First-principles data

Formula  Symmetry  Case  Functional  Remark  Result
MgO (magnesium oxide)  -  Na(Mg)–Ga(Mg) complex, charge -1, spin 1/2, about C2v symmetry, nucleus: O with 5 Mg at 2.05 to 2.12 Å and 1 Ga at 2.19 Å, 2.19 Å from the atom with the most spin, mean of 2 alike  DD-PBE0 on HSE06 geometries  this charge is never the stable one  ¹⁷O Fermi contact term -125 MHz; ¹⁷O anisotropic HFCC A_aniso (A∥ = A_iso + 2A_aniso) -11.1 MHz; electric quadrupole interaction constant eQV_zz/h of O-17 -0.98 MHz; spin-up minus spin-down electron count in the atom's Voronoi cell 0.076 electrons
monoclinic HfO2  P21/c  F on O's site next to In on Hf's site, charge +1, spin 1/2, on the O site with 3 Hf at a mean 2.08 Å, about C1 symmetry, nucleus: O with 2 Hf at 2.04 to 2.10 Å and 1 In at 2.09 Å, 2.81 Å from the atom with the most spin  r²SCAN on HSE06 geometries  in a test radical the isotropic part was over 25% off the all-electron value  ¹⁷O Fermi contact term -7.54 MHz; ¹⁷O anisotropic HFCC A_aniso (A∥ = A_iso + 2A_aniso) -8.17 MHz
sapphire (alumina)  -  Cu(i)–N(O) complex, charge +1, spin 1/2, about C1 symmetry, nucleus: O with 4 Al at 1.89 to 2.06 Å and 1 Cu at 2.03 Å, 2.03 Å from the atom with the most spin  PBEsol on HSE06 geometries  -  ¹⁷O Fermi contact term -19.3 MHz; ¹⁷O anisotropic HFCC A_aniso (A∥ = A_iso + 2A_aniso) -8.59 MHz; electric quadrupole interaction constant eQV_zz/h of O-17 1.80 MHz; spin-up minus spin-down electron count in the atom's Voronoi cell 0.046 electrons
monoclinic zirconia  -  Hf(Zr)–C(O) complex, charge -1, spin 1/2, on the O site with 4 Zr at a mean 2.21 Å, about C1 symmetry, nucleus: O with 1 Hf at 2.15 Å and 3 Zr at 2.19 to 2.26 Å, 2.69 Å from the atom with the most spin  PBEsol on HSE06 geometries  this charge is never the stable one  ¹⁷O Fermi contact term -6.97 MHz; ¹⁷O anisotropic HFCC A_aniso (A∥ = A_iso + 2A_aniso) -5.85 MHz; electric quadrupole interaction constant eQV_zz/h of O-17 -0.64 MHz; spin-up minus spin-down electron count in the atom's Voronoi cell 0.039 electrons
ordered Hf0.5Zr0.5O2  Pc, #7  Y(Zr) center, polar orthorhombic phase, Hf and Zr in alternate (001) planes, charge +1, spin 1, about C1 symmetry, nucleus: O with 2 Hf at 2.08 to 2.13 Å, 1 Zr at 2.20 Å and 1 Y at 3.04 Å, 4.61 Å from the atom with the most spin  r²SCAN on HSE06 geometries  a lower, rearranged state exists; in a test radical the isotropic part was over 25% off the all-electron value  ¹⁷O Fermi contact term -5.52 MHz; ¹⁷O anisotropic HFCC A_aniso (A∥ = A_iso + 2A_aniso) -5.36 MHz